Simulation summary

* Mg$_{2}$InAsTe$_{2}$ (Cmc2$_{1}$, orthorhombic), hafnium substitutional on indium (HfIn): the study of a defect in HSE06 (with r2SCAN+rVV10's lattice and size correction) Hf's donor level below the conduction-band bottom, by HSE06 0.34 eV, defect's deepest level by HSE06, from the nearer band edge 0.34 eV
* Ga$_{4}$As$_{2}$O$_{9}$ (Pbam, orthorhombic), hafnium substitutional on gallium (HfGa): the study of a defect in HSE06 (with r2SCAN+rVV10's lattice and size correction) Hf's donor level below the conduction-band bottom, by HSE06 1.09 eV, defect's acceptor level by HSE06, above the valence-band top 3.81 eV, defect's deepest level by HSE06, from the nearer band edge 1.09 eV